GGA-PBE run on TiSi2O6 [C222], +2% biaxial strain in the (001) plane finished: strain energy Es = 4.105 meV per atom, avg. in-plane stress (+ = tension) = 2.139 GPa
PET-OMat-S (machine-learned potential) run on MnFeNi6 [P4/mmm], -1% biaxial strain in the (001) plane finished: strain energy Es = 1.650 meV per atom, avg. in-plane stress (+ = tension) = -2.421 GPa
rigid-ion Morse (force field) run on MgSiO3 [Pbcn], -1.2% biaxial strain in the (001) plane finished: strain energy Es = 2.071 meV per atom, avg. in-plane stress (+ = tension) = -2.545 GPa
PBE+D3 run on ordered In0.25Ga0.75As0.5Sb0.5 [Cmm2], -1% biaxial strain in the (001) plane finished: strain energy Es = 1.602 meV per atom, avg. in-plane stress (+ = tension) = -0.833 GPa
PET-MAD-S 1.6 (machine-learned potential) run on Mg4SeTe3 [P3m1], -0.5% biaxial strain in the (0001) plane finished: strain energy Es = 0.311 meV per atom, avg. in-plane stress (+ = tension) = -0.319 GPa
PET-MAD-S 1.6 (machine-learned potential) run on RbLaZr2O6 [Amm2], +2.4% biaxial strain in the (001) plane, other dimensions held finished: strain energy Es = 17.61 meV per atom, avg. in-plane stress (+ = tension) = 7.765 GPa
rigid-ion Morse (force field) run on rhombohedral barium metatitanate, +1.5% biaxial strain in the (0001) plane (remark: doubtful) finished: strain energy Es = 6.518 meV per atom, avg. in-plane stress (+ = tension) = 5.294 GPa
DFT-LDA run on Co7Ge4 [P-6m2], +1.5% biaxial strain in the (0001) plane, other dimensions held (remark: doubtful) finished: strain energy Es = 8.521 meV per atom